DFT results

Calculations on hexagonal AgAlO2 (P6_3/mmc, hexagonal) with DFT-r2SCAN yield an effective hole mass m_h* along the direction of largest mass of 2.611 mₑ and an energy separation between the highest and second-highest valence bands at the VBM k-point of 0.31 eV.